## bare WC(0001), ending in W versus amorphous SiO2 with 4.1 OH per nm², initial uptake of Mo(CO)6 with no inhibitor, precursor at 10 Pa
transition-state theory on optB88-vdW//r²SCAN+rVV10 (no better than guessing on published processes) results
remark: r2SCAN+rVV10 missed its lab check on sticking probabilities; first steps on ideal surfaces, not a film's selectivity; one patch of a glass that a learned potential made; the slab has a lower form; this approach missed its lab check on selectivity; uptake on WC(0001) may be too high
lg of the uptake rate on WC(0001) relative to that on SiO2, at 150 °C: 7.1
lg of the uptake rate on WC(0001) relative to that on SiO2, at 250 °C: 6.6
lg of the uptake rate on WC(0001) relative to that on SiO2, at 350 °C: 6.2